Calculated properties

According to r2SCAN+rVV10 with independent particles and HSE06's gap, where absorption reaches 1 per μm, delafossite CuTaN₂ (remark: by direct transitions alone, 0.22 eV above the indirect gap) has an absorption onset (α = 1 μm⁻¹) of 1.73 eV. At the r2SCAN with independent particles and HSE06's gap, where absorption reaches 1 per μm level, MgInF₃ (Pm-3m) (remark: by direct transitions alone, 0.37 eV above the indirect gap) shows an absorption onset (α = 1 μm⁻¹) of 4.07 eV. According to an independent-particle absorption spectrum (r2SCAN+D4, shifted to HSE06's gap), AsSI (P2₁/c) (remark: by direct transitions alone, 0.15 eV above the indirect gap) has an absorption onset (α = 1 μm⁻¹) of 2.80 eV. At the r2SCAN with independent particles and HSE06's gap, where absorption reaches 1 per μm level, Cs₃P₁₁ (R32) (remark: by direct transitions alone, 0.03 eV above the indirect gap) shows an absorption onset (α = 1 μm⁻¹) of 2.67 eV. At the an independent-particle absorption spectrum (r2SCAN, shifted to HSE06's gap) level, K₄HgAs₂ (R-3m) (remark: by direct transitions alone, 0.68 eV above the indirect gap) shows an absorption onset (α = 1 μm⁻¹) of 2.05 eV. According to r2SCAN with independent particles and r2SCAN's gap, where absorption reaches 1 per μm, Pb₂O₃ (R-3) (remark: by direct transitions alone, 0.36 eV above the indirect gap) has an absorption onset (α = 1 μm⁻¹) of 2.39 eV. According to r2SCAN with independent particles and HSE06's gap, where absorption reaches 1 per μm, antifluorite K₂O (remark: by direct transitions alone, 0.51 eV above the indirect gap) has an absorption onset (α = 1 μm⁻¹) of 3.66 eV. According to an independent-particle absorption spectrum (r2SCAN+D4, shifted to HSE06's gap), WO₂Cl₂ (Fmm2) (remark: by direct transitions alone, 0.03 eV above the indirect gap) has an absorption onset (α = 1 μm⁻¹) of 3.62 eV. According to r2SCAN+rVV10 with independent particles and HSE06's gap, where absorption reaches 1 per μm, CsBr₂F (P4/mmm) (remark: by direct transitions alone, 0.92 eV above the indirect gap) has an absorption onset (α = 1 μm⁻¹) of 3.99 eV. At the r2SCAN with independent particles and HSE06's gap, where absorption reaches 1 per μm level, NaZn3GaO5 (P1) (gap: HSE06, wavelength: 589, thickness: 500) shows an absorption onset (α = 1 μm⁻¹) of 3.15 eV. At the r2SCAN+rVV10 with independent particles and HSE06's gap, where absorption reaches 1 per μm level, Sr(N₃)Cl (P2₁/m) (gap: HSE06, wavelength: 589, thickness: 500) (remark: by direct transitions alone, 0.21 eV above the indirect gap) shows an absorption onset (α = 1 μm⁻¹) of 5.78 eV. According to r2SCAN with independent particles and r2SCAN's gap, where absorption reaches 1 per μm, RbSnAs (P6₃mc) (gap: own, wavelength: 589, thickness: 500) (remark: by direct transitions alone, 0.27 eV above the indirect gap) has an absorption onset (α = 1 μm⁻¹) of 0.82 eV. According to r2SCAN+rVV10 with independent particles and r2SCAN+rVV10's gap, where absorption reaches 1 per μm, Nb₂SeSI₂ (Imm2) has an absorption onset (α = 1 μm⁻¹) of 0.50 eV. At the r2SCAN+rVV10 with independent particles and r2SCAN+rVV10's gap, where absorption reaches 1 per μm level, BiSI (Pnma) (remark: by direct transitions alone, 0.22 eV above the indirect gap) shows an absorption onset (α = 1 μm⁻¹) of 2.17 eV. At the r2SCAN with independent particles and HSE06's gap, where absorption reaches 1 per μm level, CsCu₃O₂ (P-3m1) (remark: by direct transitions alone, 0.15 eV above the indirect gap) shows an absorption onset (α = 1 μm⁻¹) of 2.94 eV. According to r2SCAN with independent particles and G0W0's gap, where absorption reaches 1 per μm, anatase TiO₂ (I4₁/amd) (remark: by direct transitions alone, 0.34 eV above the indirect gap) has an absorption onset (α = 1 μm⁻¹) of 4.07 eV. According to r2SCAN with independent particles and r2SCAN's gap, where absorption reaches 1 per μm, kesterite Ag₂ZnSnS₄ has an absorption onset (α = 1 μm⁻¹) of 1.12 eV. At the r2SCAN+rVV10 with independent particles and HSE06's gap, where absorption reaches 1 per μm level, InSnO₃F (Amm2) (remark: 0.59 eV above the gap) shows an absorption onset (α = 1 μm⁻¹) of 3.41 eV. According to r2SCAN+rVV10 with independent particles and HSE06's gap, where absorption reaches 1 per μm, Cu3PSe4 (Pmn21) has an absorption onset (α = 1 μm⁻¹) of 1.17 eV. At the r2SCAN+rVV10 with independent particles and HSE06's gap, where absorption reaches 1 per μm level, ScAlCO (R-3m) (remark: by direct transitions alone, 1.73 eV above the indirect gap) shows an absorption onset (α = 1 μm⁻¹) of 2.91 eV. At the r2SCAN with independent particles and r2SCAN's gap, where absorption reaches 1 per μm level, LiB₃ (I-4m2) (remark: by direct transitions alone, 0.15 eV above the indirect gap) shows an absorption onset (α = 1 μm⁻¹) of 0.99 eV. According to r2SCAN+rVV10 with independent particles and HSE06's gap, where absorption reaches 1 per μm, 6H-Ba₃SrTa₂O₉ (gap: HSE06, wavelength: 589, thickness: 500) (remark: by direct transitions alone, 0.14 eV above the indirect gap) has an absorption onset (α = 1 μm⁻¹) of 5.84 eV. At the an independent-particle absorption spectrum (r2SCAN+rVV10, shifted to HSE06's gap) level, RbSnF₃ (R3m) (remark: by direct transitions alone, 0.07 eV above the indirect gap) shows an absorption onset (α = 1 μm⁻¹) of 4.55 eV. According to r2SCAN+rVV10 with independent particles and HSE06's gap, where absorption reaches 1 per μm, ordered CsBr₂.₂₅Cl₀.₇₅ (Pm) (gap: HSE06, wavelength: 589, thickness: 500) (remark: by direct transitions alone, 0.06 eV above the indirect gap) has an absorption onset (α = 1 μm⁻¹) of 3.47 eV.